When the V_W–He complex in tungsten carbide in P-6m2, #187 is calculated with r²SCAN (remark: not checked against measurements), the common logarithm of the vacancy content per matrix atom that puts half of the He in He–vacancy complexes at 100 °C is -52.9, the common logarithm of the vacancy content per matrix atom that puts half of the He in He–vacancy complexes at 400 °C is -29.5 and the common logarithm of the vacancy content per matrix atom that puts half of the He in He–vacancy complexes at 800 °C is -18.6.